* triclinic C₂₈H₂₆CuN₄O₁₀ (P1̄): r2SCAN+rVV10 shifted to the HSE06 gap onset of direct absorption at 1 per μm 4.42 eV, calculated onset above band gap 0.59 eV, onset of direct absorption at 10 per μm 5.59 eV, direct absorption at 589 nm 0.00 per μm, efficiency of an ideal solar cell 0.5 μm thick by direct absorption 0.0 %
* K3Zn2MnF9 (P4/mmm): r2SCAN+U shifted to the HSE06 gap onset of direct absorption at 1 per μm 6.24 eV, calculated onset above band gap 1.94 eV, onset of direct absorption at 10 per μm 7.90 eV, direct absorption at 589 nm 0.00 per μm, efficiency of an ideal solar cell 0.5 μm thick by direct absorption 0.0 %
* tetragonal ordered Sr₀.₅Ca₀.₅Se (P4/nmm): r2SCAN+rVV10 shifted to the HSE06 gap onset of direct absorption at 1 per μm 3.70 eV, calculated onset above band gap 0.70 eV, onset of direct absorption at 10 per μm 3.86 eV, direct absorption at 589 nm 0.00 per μm, efficiency of an ideal solar cell 0.5 μm thick by direct absorption 0.7 %
* orthorhombic BaLiKF₄ (Cmcm): r2SCAN shifted to the HSE06 gap onset of direct absorption at 1 per μm 9.06 eV, calculated onset above band gap 0.19 eV, onset of direct absorption at 10 per μm 9.78 eV, direct absorption at 589 nm 0.00 per μm, efficiency of an ideal solar cell 0.5 μm thick by direct absorption 0.0 %
* C22H22MnN8O6S2 (P-1): r2SCAN+rVV10 shifted to the HSE06 gap onset of direct absorption at 1 per μm 3.60 eV, calculated onset above band gap 0.84 eV, onset of direct absorption at 10 per μm 4.83 eV, direct absorption at 589 nm 0.00 per μm, efficiency of an ideal solar cell 0.5 μm thick by direct absorption 0.7 %
* triclinic C₂₈H₃₆S₂ (P1̄): r2SCAN+rVV10 shifted to the HSE06 gap onset of direct absorption at 1 per μm 3.58 eV, calculated onset above band gap 0.12 eV, onset of direct absorption at 10 per μm 3.67 eV, direct absorption at 589 nm 0.00 per μm, efficiency of an ideal solar cell 0.5 μm thick by direct absorption 0.9 %
* tetragonal TcSrBaO₄ (I4mm): r2SCAN shifted to the HSE06 gap onset of direct absorption at 1 per μm 3.33 eV, calculated onset above band gap 0.48 eV, onset of direct absorption at 10 per μm 3.41 eV, direct absorption at 589 nm 0.00 per μm, efficiency of an ideal solar cell 0.5 μm thick by direct absorption 1.8 %
* LaAlWO6 (P312): r2SCAN shifted to the HSE06 gap onset of direct absorption at 1 per μm 4.98 eV, calculated onset above band gap 0.38 eV, onset of direct absorption at 10 per μm 5.19 eV, direct absorption at 589 nm 0.00 per μm, efficiency of an ideal solar cell 0.5 μm thick by direct absorption 0.0 %
* triclinic C₅H₁₁F₄N₂P (P1̄): r2SCAN+rVV10 shifted to the HSE06 gap onset of direct absorption at 1 per μm 5.01 eV, calculated onset above band gap 0.00 eV, onset of direct absorption at 10 per μm 5.15 eV, direct absorption at 589 nm 0.00 per μm, efficiency of an ideal solar cell 0.5 μm thick by direct absorption 0.0 %
* SrNi(SeO4)2 (R-3): r2SCAN+U shifted to the HSE06 gap onset of direct absorption at 1 per μm 5.74 eV, calculated onset above band gap 0.68 eV, onset of direct absorption at 10 per μm 6.05 eV, direct absorption at 589 nm 0.00 per μm, efficiency of an ideal solar cell 0.5 μm thick by direct absorption 0.0 %
* cryolite-type GaNa₃F₆: r2SCAN shifted to the HSE06 gap onset of direct absorption at 1 per μm 8.80 eV, calculated onset above band gap 0.20 eV, onset of direct absorption at 10 per μm 9.13 eV, direct absorption at 589 nm 0.00 per μm, efficiency of an ideal solar cell 0.5 μm thick by direct absorption 0.0 %
* orthorhombic CaGeF₄ (Amm2): r2SCAN shifted to the HSE06 gap onset of direct absorption at 1 per μm 6.03 eV, calculated onset above band gap 0.83 eV, onset of direct absorption at 10 per μm 6.13 eV, direct absorption at 589 nm 0.00 per μm, efficiency of an ideal solar cell 0.5 μm thick by direct absorption 0.0 %